Simulation summary

r²SCAN run on Ti4VCrC4 in C2/m, No. 12 finished: N(E) within ~0.4 eV of E_F = 0.517 states/eV per atom
PBEsol run on HfZrTi2N4 in C2/m, No. 12, V_Zr^0, cell size N_atoms = 32 finished: N(E) within ~0.4 eV of E_F = 0.322 states/eV per atom
optB88-vdW run on cubic CoZrF6 in Fm-3m finished: N(E) within ~0.4 eV of E_F = 0.512 states/eV per atom, degree of spin polarisation around E_F = -100 %, largest single-site spin moment (m_max) = 2.684 μ_B
r2SCAN+rVV10 run on TaSnSe4 in P-3m1, No. 164 finished: N(E) within ~0.4 eV of E_F = 0.288 states/eV per atom
vdW-DF-cx run on GeSiCSn in Pm, No. 6, B_C (next to 3 Si and 1 Sn), 16.7% B doping finished: N(E) within ~0.4 eV of E_F = 0.093 states/eV per atom
r²SCAN run on W2Pt3Au3 in P4mm, No. 99 finished: N(E) within ~0.4 eV of E_F = 1.327 states/eV per atom
PBEsol run on Ru5Rh in Pmm2, No. 25 finished: N(E) within ~0.4 eV of E_F = 0.910 states/eV per atom
r²SCAN run on AuInSn2 in P4mm, No. 99 finished: N(E) within ~0.4 eV of E_F = 0.448 states/eV per atom
PBE run on rock-salt vanadium(IV) carbide in Fm-3m, No. 225, S_C, substitution level 1/16 finished: N(E) within ~0.4 eV of E_F = 0.503 states/eV per atom
LDA run on Mn3Ge in Pm-3m, No. 221 finished: N(E) within ~0.4 eV of E_F = 1.117 states/eV per atom, degree of spin polarisation around E_F = 35.70 %, largest single-site spin moment (m_max) = 1.830 μ_B; vs experimental value: Mn3Ge (D0_19, P63/mmc): ordered moment = 2.4 μB (for Mn, 77 K, composition Mn3.4Ge)
r²SCAN run on L12 scandium trialuminide, Ti_Sc, 12.5% Ti doping finished: N(E) within ~0.4 eV of E_F = 0.304 states/eV per atom
PBE+D3 run on HgSiN2 in R3m (remark: doubtful: the average over energy may be far from the value at the Fermi level itself, and can even change the other way) finished: N(E) within ~0.4 eV of E_F = 0.094 states/eV per atom
PBE run on Hf5NbC2N4 in P-3m1, No. 164, Zr_Hf (site 1 of 3), 20% Zr doping finished: N(E) within ~0.4 eV of E_F = 0.304 states/eV per atom
PBEsol run on ordered HgS0.5Te0.5 in R3m, No. 160, Se_Te, substitution level 1/7 (remark: doubtful) finished: N(E) within ~0.4 eV of E_F = 0.084 states/eV per atom
WC run on Ti2HfCN2 in P-3m1, No. 164, Bi_Ti, substitution level 1/8 finished: N(E) within ~0.4 eV of E_F = 0.313 states/eV per atom
PBEsol run on Ta2Pt2S6TeSe, two-dimensional structure finished: N(E) within ~0.4 eV of E_F = 0.427 states/eV per atom, mixing energy relative to isostructural TaPtS3Se and TaPtS3Te sheets = -0.789 meV/atom
r²SCAN run on Hf4CN3 in Pm-3m, No. 221, V_Hf^0 (next to 6 N), cell size N_atoms = 32 finished: N(E) within ~0.4 eV of E_F = 0.212 states/eV per atom
PBE+D3 run on SnSi3C2Ge2 in P3m1, Ga substituting for Sn, 1 in 4 finished: N(E) within ~0.4 eV of E_F = 0.115 states/eV per atom
PBE run on BaCu2As2 in I4/mmm, No. 139, Al_Cu, substitution level 1/10 finished: N(E) within ~0.4 eV of E_F = 0.420 states/eV per atom
r²SCAN run on theta-Al2Cu in I4/mcm, Li substituting for Cu, 1 in 8 finished: N(E) within ~0.4 eV of E_F = 0.325 states/eV per atom
PBE run on Ba3Pd6P3Sb2As in Cm finished: N(E) within ~0.4 eV of E_F = 0.420 states/eV per atom
PBEsol run on W2GeSi3 in Amm2, neutral Ge-on-Si antisite (next to 3 Ge, 2 Si and 5 W), 36-atom cell finished: N(E) within ~0.4 eV of E_F = 0.177 states/eV per atom
PBEsol run on MoGeSi in I4mm, No. 107, Ge_Si^0, cell size N_atoms = 27 finished: N(E) within ~0.4 eV of E_F = 0.184 states/eV per atom
rev-vdW-DF2 run on TaNb3N4 in P-6m2, W substituting for Ta, 1 in 4 finished: N(E) within ~0.4 eV of E_F = 0.090 states/eV per atom